Formula  Case  Theory  Remark  Result
the reaction SiO* → O* + Si* on Mo(111)  -  harmonic transition-state theory on RPBE//rev-vdW-DF2  -  log10 of the forward rate constant in s⁻¹ (200 °C) 7.5; log10 of the forward rate constant in s⁻¹ (300 °C) 8.4; log10 of the forward rate constant in s⁻¹ (400 °C) 9.1; log10 of the backward rate constant in s⁻¹ (300 °C, per site at unit coverages) 6.7; log10 of the reaction probability per collision from the gas (300 °C) 0.0
dissociation of adsorbed Si3H8 into SiH3SiH2SiH2* and H* on Si-terminated C54 TiSi2(111)  -  harmonic transition-state theory on RPBE//rev-vdW-DF2  it probably has a faster way to split; the reactant is unbound in this method, so this means little  log10 of the forward rate constant in s⁻¹ (200 °C) 11.7; log10 of the forward rate constant in s⁻¹ (300 °C) 11.9; log10 of the forward rate constant in s⁻¹ (400 °C) 12.1
surface reaction SiH2F_ads → SiHF_ads + H_ads on single-crystal Rh(211)  -  harmonic transition-state theory on optB88-vdW//rev-vdW-DF2  the same calculation in rev-vdW-DF2 missed its lab check on barriers; a bond is so stretched that an adsorbate may be little more than its pieces  log10 of the forward rate constant in s⁻¹ (200 °C) 13.0; log10 of the forward rate constant in s⁻¹ (300 °C) 13.1; log10 of the forward rate constant in s⁻¹ (400 °C) 13.1
reaction of adsorbed Ti(C2H5)(CH3)Cl2 with adsorbed H to form adsorbed Ti(CH3)Cl2 and adsorbed C2H6 on the Al-terminated (110) facet of Al3Ti  -  harmonic transition-state theory on RPBE//rev-vdW-DF2  -  log10 of the forward rate constant in s⁻¹ (200 °C, per site at unit coverages) 7.1; log10 of the forward rate constant in s⁻¹ (300 °C, per site at unit coverages) 8.3; log10 of the forward rate constant in s⁻¹ (400 °C, per site at unit coverages) 9.1; log10 of the backward rate constant in s⁻¹ (300 °C, per site at unit coverages) -1.1
reaction HCOOH* + Cl* → HCOO* + HCl* on the Cu(111) surface  -  harmonic transition-state theory on rev-vdW-DF2  this method missed its lab check on barriers  log10 of the forward rate constant in s⁻¹ (200 °C, per site at unit coverages) 6.2; log10 of the forward rate constant in s⁻¹ (300 °C, per site at unit coverages) 7.4; log10 of the forward rate constant in s⁻¹ (400 °C, per site at unit coverages) 8.3; log10 of the backward rate constant in s⁻¹ (300 °C, per site at unit coverages) 12.0
the reaction MoO(OH)Br2* → MoO2Br2* + H* on Si-terminated Mo3Si(110)  -  harmonic transition-state theory on rev-vdW-DF2  this method missed its lab check on barriers  log10 of the forward rate constant in s⁻¹ (200 °C) 2.3; log10 of the forward rate constant in s⁻¹ (300 °C) 4.2; log10 of the forward rate constant in s⁻¹ (400 °C) 5.6; log10 of the backward rate constant in s⁻¹ (300 °C, per site at unit coverages) 3.2
reaction Ru(Me-amd)* → Ru(CH3NC(CH3)NCH2)* + H* on Ru(10-11)  Me-amd: N,N'-dimethylacetamidinate  harmonic transition-state theory on optB88-vdW//rev-vdW-DF2  the same calculation in rev-vdW-DF2 missed its lab check on barriers  log10 of the forward rate constant in s⁻¹ (200 °C) 8.2; log10 of the forward rate constant in s⁻¹ (300 °C) 9.2; log10 of the forward rate constant in s⁻¹ (400 °C) 9.9; log10 of the backward rate constant in s⁻¹ (300 °C, per site at unit coverages) 4.8
SiN(CH3)2* + H* → Si* + HN(CH3)2* on Ni2Si(100) (δ phase, Ni termination, cell axes b < a < c)  -  harmonic transition-state theory on r²SCAN+rVV10//rev-vdW-DF2  the same calculation in rev-vdW-DF2 missed its lab check on barriers  log10 of the forward rate constant in s⁻¹ (200 °C, per site at unit coverages) -5.3; log10 of the forward rate constant in s⁻¹ (300 °C, per site at unit coverages) -2.1; log10 of the forward rate constant in s⁻¹ (400 °C, per site at unit coverages) 0.1
NHNH* dissociation to NHN* + H* on the TiN(100) surface exposing both N and Ti  -  harmonic transition-state theory on r²SCAN+rVV10//rev-vdW-DF2  the same calculation in rev-vdW-DF2 missed its lab check on barriers  log10 of the forward rate constant in s⁻¹ (200 °C) -1.9; log10 of the forward rate constant in s⁻¹ (300 °C) 0.6; log10 of the forward rate constant in s⁻¹ (400 °C) 2.5; log10 of the backward rate constant in s⁻¹ (300 °C, per site at unit coverages) 6.4; log10 of the reaction probability per collision from the gas (300 °C) 0.0
reaction of adsorbed Hf(NH)I to give adsorbed Hf(HI)N on a slab of HfN(100) terminated by Hf/N  -  harmonic transition-state theory on optB88-vdW//rev-vdW-DF2  the same calculation in rev-vdW-DF2 missed its lab check on barriers; the program warned about an electronic state  log10 of the forward rate constant in s⁻¹ (200 °C) -21.1; log10 of the forward rate constant in s⁻¹ (300 °C) -15.0; log10 of the forward rate constant in s⁻¹ (400 °C) -10.7; log10 of the backward rate constant in s⁻¹ (300 °C) 10.5
elementary step Al(CH3CH(CH2)CH3)3F* + TaF4* → Al(CH3CH(CH2)CH3)2F* + Ta(CH3CH(CH2)CH3)F4* on the Al termination of Al3Ta(110)  -  harmonic transition-state theory on rev-vdW-DF2  this method missed its lab check on barriers; the barrier may be too low, as DFT didn't follow the whole path  log10 of the forward rate constant in s⁻¹ (200 °C, per site at unit coverages) -2.5; log10 of the forward rate constant in s⁻¹ (300 °C, per site at unit coverages) 0.1; log10 of the forward rate constant in s⁻¹ (400 °C, per site at unit coverages) 1.9; log10 of the backward rate constant in s⁻¹ (300 °C, per site at unit coverages) -0.4
the reaction Ta((CH3)3CN)(N(CH3)2)* → Ta((CH3)3CN)* + N(CH3)2* on Si-terminated TaSi2(10-12)  -  harmonic transition-state theory on RPBE//rev-vdW-DF2  the barrier may be too low, as DFT didn't follow the whole path  log10 of the forward rate constant in s⁻¹ (200 °C) -1.1; log10 of the forward rate constant in s⁻¹ (300 °C) 1.2; log10 of the forward rate constant in s⁻¹ (400 °C) 2.8; log10 of the backward rate constant in s⁻¹ (300 °C, per site at unit coverages) 7.8
reaction CH3CH(CH)NC(CH3)NCH(CH2)CH3* + O* → CH3CH(CH)NC(CH3)NCH(CH)CH3* + OH* on the Co(0001) surface  -  harmonic transition-state theory on optB88-vdW//rev-vdW-DF2  the same calculation in rev-vdW-DF2 missed its lab check on barriers; the barrier may be far too high, as the path may not begin at the reactant's lowest pose  log10 of the forward rate constant in s⁻¹ (200 °C, per site at unit coverages) 0.2; log10 of the forward rate constant in s⁻¹ (300 °C, per site at unit coverages) 2.5; log10 of the forward rate constant in s⁻¹ (400 °C, per site at unit coverages) 4.2; log10 of the backward rate constant in s⁻¹ (300 °C, per site at unit coverages) 2.7
the reaction W((CH3)3CN)2* → W(CH3C(CH2)(CH3)N)((CH3)3CN)* + H* on W(110)  -  harmonic transition-state theory on optB88-vdW//rev-vdW-DF2  the same calculation in rev-vdW-DF2 missed its lab check on barriers  log10 of the forward rate constant in s⁻¹ (200 °C) 3.1; log10 of the forward rate constant in s⁻¹ (300 °C) 4.5; log10 of the forward rate constant in s⁻¹ (400 °C) 5.6
CHCHCH(a) → C2H2(a) + CH(a), RhAl(110), Al/Rh termination  -  harmonic transition-state theory on rev-vdW-DF2  this method missed its lab check on barriers; the saddle has no imaginary mode on a rigid slab; the barrier may be too low, as DFT didn't follow the whole path  log10 of the forward rate constant in s⁻¹ (200 °C) 1.1; log10 of the forward rate constant in s⁻¹ (300 °C) 3.2; log10 of the forward rate constant in s⁻¹ (400 °C) 4.7; log10 of the backward rate constant in s⁻¹ (300 °C, per site at unit coverages) 3.6
reaction Al(C2H5)(Cp)* → Al(C2H5)* + (Cp)* on Al-terminated RuAl(100)  -  harmonic transition-state theory on rev-vdW-DF2  this method missed its lab check on barriers; the barrier may be too low, as DFT didn't follow the whole path  log10 of the forward rate constant in s⁻¹ (200 °C) 3.2; log10 of the forward rate constant in s⁻¹ (300 °C) 5.0; log10 of the forward rate constant in s⁻¹ (400 °C) 6.2; log10 of the backward rate constant in s⁻¹ (300 °C, per site at unit coverages) 6.1
dissociative step AlCl → Al + Cl with all species adsorbed on Al/Co-terminated CoAl(110)  -  harmonic transition-state theory on RPBE//rev-vdW-DF2  -  log10 of the forward rate constant in s⁻¹ (200 °C) -1.2; log10 of the forward rate constant in s⁻¹ (300 °C) 1.2; log10 of the forward rate constant in s⁻¹ (400 °C) 2.8; log10 of the backward rate constant in s⁻¹ (300 °C, per site at unit coverages) 9.9; log10 of the reaction probability per collision from the gas (300 °C) 0.0
AlH2F* dissociation to AlH2* + F* on the NiAl(110) surface exposing both Al and Ni  -  harmonic transition-state theory on RPBE//rev-vdW-DF2  -  log10 of the forward rate constant in s⁻¹ (200 °C) 5.8; log10 of the forward rate constant in s⁻¹ (300 °C) 7.1; log10 of the forward rate constant in s⁻¹ (400 °C) 8.1; log10 of the backward rate constant in s⁻¹ (300 °C, per site at unit coverages) 12.2; log10 of the reaction probability per collision from the gas (300 °C) 0.0
SiH3* → SiH2* + H* on the Si-terminated tetragonal MoSi2(112) surface  -  harmonic transition-state theory on RPBE//rev-vdW-DF2  the saddle has no imaginary mode on a rigid slab  log10 of the forward rate constant in s⁻¹ (200 °C) 6.6; log10 of the forward rate constant in s⁻¹ (300 °C) 7.4; log10 of the forward rate constant in s⁻¹ (400 °C) 8.0; log10 of the backward rate constant in s⁻¹ (300 °C, per site at unit coverages) 6.5
reaction Ir(EtCp)(cod)* → Ir(cyclo[C(CHCH3)CHCHCHCH])(cod)* + H* on Ir(111) precovered with 5.0 O per nm²  1.61 nm² cell, cod: 1,5-cyclooctadiene  harmonic transition-state theory on optB88-vdW//rev-vdW-DF2  the same calculation in rev-vdW-DF2 missed its lab check on clean surfaces' barriers; may be too fast, as any rise to the separated fragments isn't counted  log10 of the forward rate constant in s⁻¹ (200 °C) 3.5; log10 of the forward rate constant in s⁻¹ (300 °C) 5.2; log10 of the forward rate constant in s⁻¹ (400 °C) 6.3
surface reaction cyclo[C(CH3)CH2CH2CH2CH](ads) → cyclo[C(CH3)CH2CH2CHCH](ads) + H(ads) on Al3Sc(111) with mixed Al/Sc termination  -  harmonic transition-state theory on RPBE//rev-vdW-DF2  the reactant is unbound in this method, so this means little  log10 of the forward rate constant in s⁻¹ (200 °C) 1.9; log10 of the forward rate constant in s⁻¹ (300 °C) 3.6; log10 of the forward rate constant in s⁻¹ (400 °C) 4.9
SiF3I* dissociation to SiF2I* + F* on Si-terminated PtSi(011) (cell axes ordered b < a < c)  -  harmonic transition-state theory on rev-vdW-DF2  this method missed its lab check on barriers; further bonds break past the saddle  log10 of the forward rate constant in s⁻¹ (200 °C) 5.0; log10 of the forward rate constant in s⁻¹ (300 °C) 6.4; log10 of the forward rate constant in s⁻¹ (400 °C) 7.3; log10 of the backward rate constant in s⁻¹ (300 °C, per site at unit coverages) -3.8; log10 of the reaction probability per collision from the gas (300 °C) -7.3
formation of Mo(NH)* and CO* from Mo(NH)(CO)* on the Mo/N-terminated (001) facet of β-phase Mo2N  -  harmonic transition-state theory on r²SCAN+rVV10//rev-vdW-DF2  the same calculation in rev-vdW-DF2 missed its lab check on barriers; an earlier saddle may be higher  log10 of the forward rate constant in s⁻¹ (200 °C) 5.0; log10 of the forward rate constant in s⁻¹ (300 °C) 6.4; log10 of the forward rate constant in s⁻¹ (400 °C) 7.4
CHCHCHCHCHCHCHC* fragmentation step giving CHCHCHCH* + CHCHCHC* on a θ-CuAl2(001) slab terminated by Al  -  harmonic transition-state theory on rev-vdW-DF2  this method missed its lab check on barriers  log10 of the forward rate constant in s⁻¹ (200 °C) -1.8; log10 of the forward rate constant in s⁻¹ (300 °C) 0.9; log10 of the forward rate constant in s⁻¹ (400 °C) 2.8; log10 of the backward rate constant in s⁻¹ (300 °C, per site at unit coverages) 4.8
surface decomposition of SiClF2* to SiClF* + F* on the Si termination of Mo5Si3(110)  -  harmonic transition-state theory on r²SCAN+rVV10//rev-vdW-DF2  the same calculation in rev-vdW-DF2 missed its lab check on barriers  log10 of the forward rate constant in s⁻¹ (200 °C) 6.4; log10 of the forward rate constant in s⁻¹ (300 °C) 7.6; log10 of the forward rate constant in s⁻¹ (400 °C) 8.4; log10 of the backward rate constant in s⁻¹ (300 °C, per site at unit coverages) 8.3
the reaction WO2Cl2* + H* → WO2Cl* + HCl* on Si-terminated tetragonal WSi2(112)  -  harmonic transition-state theory on RPBE//rev-vdW-DF2  -  log10 of the forward rate constant in s⁻¹ (200 °C, per site at unit coverages) -6.3; log10 of the forward rate constant in s⁻¹ (300 °C, per site at unit coverages) -2.9; log10 of the forward rate constant in s⁻¹ (400 °C, per site at unit coverages) -0.5; log10 of the backward rate constant in s⁻¹ (300 °C, per site at unit coverages) 1.9
SiH3SiH2SiH2* → SiH2SiH2* + SiH3* on Si-terminated NbSi2(10-12)  -  harmonic transition-state theory on optB88-vdW//rev-vdW-DF2  the same calculation in rev-vdW-DF2 missed its lab check on barriers  log10 of the forward rate constant in s⁻¹ (200 °C) 8.7; log10 of the forward rate constant in s⁻¹ (300 °C) 9.4; log10 of the forward rate constant in s⁻¹ (400 °C) 9.9
SiHCl2* dissociation to SiHCl* + Cl* on the CoSi(100) surface exposing both Co and Si  -  harmonic transition-state theory on r²SCAN+rVV10//rev-vdW-DF2  the same calculation in rev-vdW-DF2 missed its lab check on barriers; the slab's lower magnetic state isn't used  log10 of the forward rate constant in s⁻¹ (200 °C) 10.8; log10 of the forward rate constant in s⁻¹ (300 °C) 11.1; log10 of the forward rate constant in s⁻¹ (400 °C) 11.4; log10 of the backward rate constant in s⁻¹ (300 °C, per site at unit coverages) 12.3
SiCl2OCH(CH2N(CH3)2)(CH3)* dissociation to SiCl2* + dmap* over NiSi(111) (Ni/Si termination)  dmap: 1-dimethylamino-2-propoxide  harmonic transition-state theory on optB88-vdW//rev-vdW-DF2  the same calculation in rev-vdW-DF2 missed its lab check on barriers  log10 of the forward rate constant in s⁻¹ (200 °C) 7.8; log10 of the forward rate constant in s⁻¹ (300 °C) 8.6; log10 of the forward rate constant in s⁻¹ (400 °C) 9.2; log10 of the backward rate constant in s⁻¹ (300 °C, per site at unit coverages) 5.6
dissociation of adsorbed C2H4 into 2 adsorbed CH2 on the Si-terminated CoSi2(111) surface  -  harmonic transition-state theory on rev-vdW-DF2  this method missed its lab check on barriers; the barrier may be too low, as DFT didn't follow the whole path  log10 of the forward rate constant in s⁻¹ (200 °C) 5.9; log10 of the forward rate constant in s⁻¹ (300 °C) 7.2; log10 of the forward rate constant in s⁻¹ (400 °C) 8.1; log10 of the backward rate constant in s⁻¹ (300 °C, per site at unit coverages) 6.3; log10 of the reaction probability per collision from the gas (300 °C) -3.5